First-principles data

- S₂SeTeZr₂ [P3m1]: PBE+D3(BJ) DOS within ~0.4 eV of EF 0.189 states/eV per atom
- Cd₄PdPtZn₂ [Pmm2], superlattice with a 2 + 2 repeat: PBE DOS within ~0.4 eV of EF 0.326 states/eV per atom
- Ge₃Pd₄Si [Pm]: SCAN DOS within ~0.4 eV of EF 0.262 states/eV per atom
- Ge₂HfTi [Amm2]: r2SCAN+rVV10 (remark: doubtful) DOS within ~0.4 eV of EF 0.438 states/eV per atom
- alpha-zirconium [P6₃/mmc]: PBEsol DOS within ~0.4 eV of EF 1.089 states/eV per atom
- Co2Ni2SiGe3 [P1], 2 + 2 superlattice: LDA DOS within ~0.4 eV of EF 0.400 states/eV per atom
- NbW [Pm3̄m], superlattice with a 1 + 1 repeat: PW91 DOS within ~0.4 eV of EF 0.665 states/eV per atom
- ZrSnSe2S2 [Pm], 1 + 1 superlattice: PBE+D3(BJ) DOS within ~0.4 eV of EF 0.180 states/eV per atom
- Si₂TiZr [P2₁/m]: LAK DOS within ~0.4 eV of EF 0.334 states/eV per atom
- HfMoSi₄TiW [Pmm2], superlattice with a 1 + 1 repeat: r2SCAN DOS within ~0.4 eV of EF 0.411 states/eV per atom
- KTlOSe [Pmm2]: LAK DOS within ~0.4 eV of EF 0.170 states/eV per atom
- C15 Ir₂Zr: PBE DOS within ~0.4 eV of EF 0.924 states/eV per atom